Computed values

HSE06 (partly with r2SCAN force constants) + T-matrix and Boltzmann transport run on cubic diamond (carbon), H_{C} center, 1×10²⁰ cm⁻³ neutral defects, each with 1 unpaired electron and hydrogen relaxed off-center (remark: the same calculation in r2SCAN missed its lab check; leaves out scattering by the defect's spin or reorientation; from a small supercell, whose images affect the defect strongly) finished: lattice thermal conductivity at 300 K (free paths limited by boundaries to 20 nm) = 63.0 W/(m K), lattice thermal conductivity at 300 K (free paths limited by boundaries to 100 nm) = 167 W/(m K), lattice thermal conductivity at 300 K (free paths limited by boundaries to 1000 nm) = 351 W/(m K)
transition-state theory on HSE06-D3(BJ)//r2SCAN+rVV10 run on AlN(0001) surface terminated by NH2 on three quarters of the top Al and by NH3 on the remaining quarter, reaction Ru(tmm)(CO)3 → Ru(tmm)(CO)2* + CO (Ru(tmm)(CO)3 = tricarbonyl(trimethylenemethane)ruthenium), 10 Pa gas pressure, 1.00 nm² cell (remark: r2SCAN+rVV10 missed its lab check on sticking probabilities; the polar slab has an unscreened field; the saddle may be that of another motion) finished: Arrhenius activation energy of the reaction from the adsorbed state (250 °C) = 1.89 eV, log10 of the rate constant of the reaction from the adsorbed state in s⁻¹ (250 °C) = -4.9, log10 of the reverse rate constant in s⁻¹ (250 °C) = 3.3, log10 of the reaction probability per collision (250 °C) = -17.8
HSE06 run on zinc-blende GaAs (space group F-43m), interstitial Si (remark: a lower state may be missing; the guest may have taken a host atom's site; spin-orbit coupling matters here, and is left out; this method missed its lab check) finished: transition level above valence band (+2/0) = 0.96 eV, transition level below conduction band (+2/0) = 0.40 eV
r2SCAN+rVV10 run on α-AlF3 (11-20), reaction AlCl3* → Al vacancy + AlCl3(g) at a top Al atom (originally bonded to 5 F), 1.39 nm² supercell (remark: not checked against measurements; a state may be metastable) finished: desorption energy of the etch product = 2.86 eV
PBEsol ΔSCF on r2SCAN+rVV10 geometries run on clean (100) facet of the cubic polymorph of TaN (distorted structure), Si atom (bonded to 2 C and 2 N, and to N of the surface) of intact adsorbed SiMe2(NMe2)2, adsorbed at a surface density of 0.65 × 10¹⁴ per cm² (remark: not checked against measurements; the thin slab distorts; the surface is metastable, as it has a lower form; partly dissociated, with a bond stretched by over 18%; the slab is probably too thin, so it may be 0.4 eV off) finished: core-level Si 2p3/2 binding-energy shift (relative to Si bonded to 2 N and 2 C in gaseous SiMe2(NMe2)2, after adding the adsorbate-free surface's work function) = -0.78 eV
RPBE run on rock-salt titanium(IV) carbide (space group Fm-3m), Ag_{Ti} center (remark: not checked against measurements) finished: isotropic principal value of the elastic dipole (positive if it expands the crystal) = 5.6 eV
r2SCAN+rVV10 run on PhSH adsorbed on Ru(0001), with a quarter layer of O in hcp hollows (2×2), coverage 0.99 per nm², reacted: split into C6H5S (on O and Ru) and H (on Ru), 1 S-H bond opened (remark: not checked against measurements; other products may be lower) finished: reactive adsorption energy from the gas (negative if exothermic) = -2.68 eV
r²SCAN run on amorphous InGaZnO4, Zn atom (neighbours O at 1.91, 1.93 and 1.95 Å; nearest metal In at 2.92 Å; 2.03 Å from the defect) at an O vacancy (charge +1; the missing O was bonded to 1 In and 3 Zn; nearest metals Zn at 2.0 Å, In at 2.1 Å, Zn at 2.2 Å, Zn at 2.5 Å and Zn at 3.4 Å) (remark: a learned potential made the glass; it may ionize in a larger cell; this form is never the stable one in HSE06) finished: net s spin on the atom (in its PAW sphere) = 0.011 electrons, net p spin on the atom (in its PAW sphere) = 0.009 electrons, net d spin on the atom (in its PAW sphere) = 0.006 electrons
HSE06 on r2SCAN geometries run on In-Zn-O in the amorphous phase (In:Zn at. ratio 1:3), O atom (bonded to 4 Zn at 1.89 to 2.02 Å), pristine, quenched model 3 (remark: such values missed their lab check; a learned potential made the glass) finished: quadrupole coupling C_Q of ¹⁷O = 2.01 MHz
a mean-field microkinetic model on optB88-vdW//rev-vdW-DF2 (worse than guessing on published processes) run on thermal ALD of RuSi on Ru/Si-terminated CsCl-type RuSi(110) from Ru(chd)(CO)3, then SiHCl3, then H2, doses: 10 Pa for 2 s then 100 Pa for 10 s then 100 Pa for 10 s, with 5 s purges, chd: 1,3-cyclohexadiene (remark: this model missed its lab check; growth from the precursor alone may be false; the model has no sink for the precursor's carbon, so any that stays limits growth; some by-products' volatility is assumed; unlimited, CVD-like growth from an endless supply of gas, off the film's composition, with solid C favoured) finished: net Ru growth per cycle (400 °C) = 5.4 atoms/nm², net Si growth per cycle (400 °C) = 1.1 atoms/nm²
HSE06-D3//r2SCAN+rVV10 run on atomic F adsorbed on fluorinated monoclinic HfO2(001), with 7.6 bridging F per nm², adsorbate surface density 0.95 × 10¹⁸ m⁻² (remark: not checked against measurements; one of several forms of this termination; the surface is metastable, as it has a lower form) finished: adsorption energy (negative if bound) = -2.00 eV, adsorption energy (against half a free F2 molecule) = -1.22 eV
r2SCAN + T-matrix and Boltzmann transport run on α-aluminum(III) oxide (space group R-3c), Ga_{Al} center, charge state 0, defect concentration 1×10²⁰ cm⁻³, T = 300 K, within the RTA (remark: this method missed its lab check) finished: phonon frequency (below which 50% of the heat is carried) = 4.5 THz, phonon mean free path (below which 50% of the heat is carried) = 50 nm